formula; system; theory; remark; result
Si; Nᵢ-N_Si complex, q = 0, point group C2; PBEsol at r2SCAN's lattice; -; "average N–Si bond length (3 bonds) for the second of the defect's two N atoms (64-site supercell, single k-point) 1.801 Å; average distance between one of the two defect N atoms and 3 neighboring Si atoms (64-site supercell, single k-point) 1.801 Å"
noncrystalline SiO₂ surface with 4.1 OH per 100 Å²; "etch step (*O)2SiF2 + HCl(g) + NH3(g) → (*O)SiClF2 + *OH + NH3(g) (HCl breaking the Si-O back bond, with NH3 as the proton's relay; once the site has reacted with 1 HF), reacting Si: initial d(Si-F) = 1.57, 1.58 Å, d(Si-O) = 1.60, 1.61 Å, 1.61 Å bond broken, 1.45 nm² supercell"; HSE06-D3(BJ)//r2SCAN+rVV10; "one patch of a glass that a learned potential made; one site of one small amorphous model; the saddle covers only a later part of the step; the surface is metastable, as it has a lower form"; calculated energy gap Eg of the thin slab with its surface states at the transition state 7.00 eV